First-principles data

Task: estimate the TASK result for an O vacancy near the interface of SiO2 on the polar faces of 4H-SiC (3.8 Å into the amorphous SiO2 from interface 2, the C face, (000-1), of 4H-SiC against SiO2, at a site bonded to 2 Si) (remark: one site in one model; the same calculation in HSE06 missed its lab check).
Answer: transition level above valence band of 4H-SiC (+2/0) 0.79 eV

Task: estimate the TASK result for an O vacancy near the interface of Al2O3 on 4H-SiC(0001) (5.3 Å into the amorphous Al2O3 from interface 2, the C face, (000-1), of 4H-SiC against Al2O3, at a site bonded to 3 Al) (remark: one site in one model; a metastable level in HSE06; a lower structure may be missing; the same calculation in HSE06 missed its lab check).
Answer: transition level above valence band of 4H-SiC (+2/+1) 2.38 eV